## α-Cu(NO₃)₂
r²SCAN results
bulk modulus B: 17 GPa

## K₂PtBr₄ in P4/mmm
r2SCAN+rVV10 results
bulk modulus B: 15 GPa

## Al₅O₃N₃ in Pmm2
r²SCAN results
bulk modulus B: 134 GPa

## Mg₃Rh₃Ge in R3̄m
r²SCAN results
bulk modulus B: 126 GPa

## BaCu₂SnSeS₃ in P1
r2SCAN+rVV10 results
bulk modulus B: 42 GPa

## CaLa₂Bi₃ in Immm
r2SCAN+rVV10 results
bulk modulus B: 46 GPa

## RhPtAuIn in Pmmm
r²SCAN results
bulk modulus B: 187 GPa

## Au₂InGaTe₄ in I4̄
r2SCAN+rVV10 results
bulk modulus B: 54 GPa

## CaRuB in P4/nmm
r2SCAN+rVV10 results
bulk modulus B: 44 GPa

## NbWPt₆ in P6̄m2
r²SCAN results
bulk modulus B: 287 GPa

## BiInWO6 in P-31c
r²SCAN results
bulk modulus B: 138 GPa

## Ba₃Si₂₃ in Pm3̄n
r²SCAN results
bulk modulus B: 84 GPa